Computed values

compound & symmetry & functional & remark & result \\
\hline
Li$_{3}$Rh & Fm$\bar{3}$m, No. 225 & HSE06 with spin-orbit coupling & - & HSE06+SOC band gap 0.00 eV; HSE06 topological band gap 0.00 eV \\
Ca$_{2}$Zn$_{2}$I & P6$_{3}$/mmc, No. 194 & r2SCAN+rVV10 & - & atomic volume 27 Å³/atom \\
LaSeCl & Pnma, No. 62 & r2SCAN+rVV10 & - & hole effective mass in the heaviest direction 2.65 m_0; separation ΔE between the top valence band and the next lower band at the hole band edge 0.19 eV; smallest splitting between the lowest and next conduction bands near the conduction band minimum 0.68 eV; smallest energy separation to the next band among states near the valence band maximum 0.13 eV; average effective mass of the heavier carrier 0.95 m_0 \\
NbPdSi & Pnma, No. 62 & PBE & - & smallest unscreened plasma frequency for any polarisation direction 2.58 eV; largest principal value of the plasma frequency tensor 2.77 eV; root-mean-square band velocity at E$_{F}$ 2.61 10⁵ m/s; resistivity–mean free path product 19.4 10⁻¹⁶ Ω m²; minimum ρλ over the transport axes 18.0 10⁻¹⁶ Ω m²; ρ × λ (worst-case axis) 20.9 10⁻¹⁶ Ω m² \\
Li$_{2}$NbSbO$_{6}$ & P$\bar{1}$, No. 2 & DD-r2SCANH with spin-orbit coupling & - & smallest vertical gap relative to the band gap E$_{g}$, both from DD-r2SCANH 0.25 eV \\
Lu$_{3}$H & R3m, No. 160 & PBE & - & density ρ 9.56 g/cm^3; energy relative to the most stable decomposition products 44 meV/atom; E$_{coh}$ 3.90 eV per atom; density of states at the Fermi energy 0.78 per eV per atom \\
Ba3Pb5S8 & R3m & DD-r2SCANH with spin-orbit coupling & - & theoretical band gap E$_{g}$ 1.5 eV \\
Sr$_{3}$SnBr$_{4}$F$_{4}$ & P4mm, No. 99 & HSE06 & - & theoretical smallest valence-to-conduction band separation at the same k-point 4.31 eV \\
HgF & I4/mmm, No. 139 & r2SCAN+D4 & - & magnetization M 0.0 μ_B/atom \\
CuPtTe$_{3}$ & R3m, No. 160 & optB86b-vdW & - & E$_{f}$ -0.2 eV per atom \\
BaRhSi & Pnma & r²SCAN & - & density ρ 5.39 g/cm^3; energy relative to the most stable decomposition products 172 meV/atom; E$_{coh}$ 4.73 eV per atom; density of states at the Fermi energy 0.65 per eV per atom \\
Li$_{2}$MgSb & F$\bar{4}$3m, No. 216 & r²SCAN & the magnetic order is undecided & magnetization M 0.2 μ_B/atom \\